Computed values

When Cl2 adsorbed on α-cristobalite SiO2(101) with 4.9 Si-CH3 per nm² (coverage 0.61 per nm², intact) is calculated with ωB97M-V//r2SCAN+rVV10 (remark: not checked against measurements; at best metastable, as a reacted form is lower in r2SCAN+rVV10), the energy of adsorption, negative when adsorption is favorable is -0.25 eV.
We ran rev-vdW-DF2//r2SCAN+rVV10 on EtSH adsorbed on bare β-Si3N4(0001) (non-dissociative adsorption, θ = 0.67 nm⁻²) (remark: not checked against measurements; the surface is metastable, as it has a lower form; at best metastable, as a reacted form is lower in r2SCAN+rVV10) and found that its energy of adsorption, negative when adsorption is favorable is -1.82 eV.
We ran HSE06-D3//r2SCAN+rVV10 on SiMe4 adsorbed on amorphous HfO2 with 6.7 OH per nm² (non-dissociative adsorption, θ = 0.84 nm⁻²) (remark: not checked against measurements; one small patch, and a learned potential made the glass) and found that its energy of adsorption, negative when adsorption is favorable is -0.85 eV.
We ran r2SCAN+rVV10 on SiH$_{4}$ on rutile GeO$_{2}$(110) with a fluorinated surface of 5.6 terminal and 5.6 bridging F per nm² (non-dissociative adsorption, θ = 0.93 nm⁻²) (remark: not checked against measurements; depends on the slab's thickness) and found that its energy of adsorption, negative when adsorption is favorable is -0.19 eV.
When CH4 adsorbed on Al-terminated RuAl(100) precovered with 7.4 CH3 per nm² (1.07 nm² cell) is calculated with r2SCAN+rVV10//rev-vdW-DF2 (remark: the same calculation in rev-vdW-DF2 missed its lab check on clean surfaces), the E$_{ad}$ (negative = bound) is -0.12 eV and the shift in adsorption energy vs. the clean surface (positive if weaker) is 0.01 eV.
When ZrCp(NMe2)3 adsorbed on Si(100)-(2×1), with one NH2 and one H on each dimer, and every NH2 on the same side of the row (coverage 0.85 per nm², intact) is calculated with RPBE-D3//r2SCAN+rVV10 (remark: not checked against measurements), the energy of adsorption, negative when adsorption is favorable is -0.73 eV.
When SiCl$_{3}$OC(CH$_{3}$)(CHC(CH$_{3}$)(O))* on Si-terminated PtSi(011) (b < a < c setting) is calculated with optB88-vdW//rev-vdW-DF2 (remark: the same calculation in rev-vdW-DF2 missed its lab check; a lower, chelated state may have been missed), the E$_{ad}$ (negative = bound) is -2.70 eV and the formation energy with gas-phase CH$_{4}$, H$_{2}$O, SiH$_{4}$, HCl and H$_{2}$ molecules as reference is -0.42 eV.
When HF/hydroxylated anatase TiO$_{2}$(001), terminal OH density 4.7 nm⁻² (non-dissociative adsorption, θ = 0.78 nm⁻²) is calculated with r2SCAN+rVV10 (remark: not checked against measurements; the real surface's reconstruction is left out; at best metastable, as a reacted form is lower in r2SCAN+rVV10), the energy of adsorption, negative when adsorption is favorable is -0.69 eV.
We ran r2SCAN+rVV10//rev-vdW-DF2 on atomic fluorine adsorbed on molybdenum (110) with silicon preadsorbed at 16.9 atoms/nm² (slab area 1.12 × 10⁻¹⁴ cm² per cell) (remark: the same calculation in rev-vdW-DF2 missed its lab check on clean surfaces) and found that its E$_{ad}$ (negative = bound) is -5.12 eV and its shift in adsorption energy vs. the clean surface (positive if weaker) is 0.02 eV.
When TiN(111) with 1 ML NH on the next N sites and adsorbed CH$_{3}$F (non-dissociative adsorption, θ = 1.08 nm⁻²) is calculated with vdW-DF2 (remark: not checked against measurements; an idealized termination), the energy of adsorption, negative when adsorption is favorable is -0.20 eV.
When MeOH adsorbed on fluorinated α-Al2O3(0001), with 15.3 bridging F per nm² (coverage 0.73 per nm², intact) is calculated with RPBE-D3//r2SCAN+rVV10 (remark: not checked against measurements), the energy of adsorption, negative when adsorption is favorable is -0.19 eV.
When HCl on Si-terminated C54 TiSi$_{2}$(111) with 7.3 preadsorbed Cl atoms per nm² (slab area 1.36 × 10⁻¹⁴ cm² per cell) is calculated with rev-vdW-DF2 (remark: this method missed its lab check on clean surfaces; the surface itself rearranges; the layer rearranges into a lower form than its reference; the layer has a lower arrangement that the search missed; may include a further rebuilding of the surface), the E$_{ad}$ (negative = bound) is -0.25 eV and the shift in adsorption energy vs. the clean surface (positive if weaker) is -0.02 eV.
We ran optB88-vdW//rev-vdW-DF2 on CH$_{3}$ on the Al-precovered (12.8 atoms nm⁻²), Al/Ni-terminated NiAl(110) surface (slab area 0.94 × 10⁻¹⁴ cm² per cell) (remark: the same calculation in rev-vdW-DF2 missed its lab check on clean surfaces; the surface itself rearranges) and found that its E$_{ad}$ (negative = bound) is -2.34 eV and its shift in adsorption energy vs. the clean surface (positive if weaker) is -0.75 eV.
When AlEt3 adsorbed on amorphous InGaZnO4 with 6.9 OH per nm² (non-dissociative adsorption, θ = 0.86 nm⁻²) is calculated with RPBE-D3//r2SCAN+rVV10 (remark: not checked against measurements; one small patch, and a learned potential made the glass; counts from the monomer, though the vapour can be largely dimers; the surface is metastable, as it has a lower form; at best metastable, as a reacted form is lower in r2SCAN+rVV10), the energy of adsorption, negative when adsorption is favorable is -1.70 eV.
We ran ωB97M-V//r2SCAN+rVV10 on InMe3 adsorbed on fluorinated bixbyite Y2O3(111), with 3.1 bridging F per nm² (non-dissociative adsorption, θ = 0.52 nm⁻²) (remark: not checked against measurements) and found that its energy of adsorption, negative when adsorption is favorable is -1.78 eV.
When Ge(OEt)4 adsorbed on bare Cu(111) (coverage 0.67 per nm², intact) is calculated with vdW-DF2 (remark: the same calculation in r2SCAN+rVV10 missed its lab check; at best metastable, as a reacted form is lower in r2SCAN+rVV10), the energy of adsorption, negative when adsorption is favorable is -0.89 eV.